compound; symmetry; system; functional; result
La₂Rh₄GaSn₃; C222, #21; arsenic substituting for tin (AsSn) (4-fold site), site fraction 1/9; BEEF-vdW; density of states within about 0.4 eV of the Fermi level 0.702 states/eV per atom
ZrMoO₄; I4₁/amd, #141; -; HISS; magnetic moment 0.33 μB per atom
Ti₃Ir₂In₃; P6̄2m, #189; molybdenum substituting for titanium (MoTi), site fraction 1/9; HSE06; density of states within about 0.4 eV of the Fermi level 0.265 states/eV per atom
K2NiF4-type K₂ZnF₄ (100); -; 10.2 Å slab; HSE06; ionization energy 7.24 eV
NiAl₅; P4/mmm, #123; -; PBEsol; volume 14.7 Å³ per atom
InAl₂N₃; Imm2, #44; neutral hydrogen interstitial (Hᵢ), periodic cell with 54 atoms; r²SCAN; largest shift of a host atom 0.247 Å
In2Ga2Al3P7; P1; neutral P-on-In antisite (site 1 of 2), 28-atom cell; TM; "calculated widest gap near the Fermi level 0.387 eV; calculated gap between filled and empty levels 0.339 eV"
Y₂CN₂O₂; P3̄m1, #164; -; HSE12; calculated band gap 5.59 eV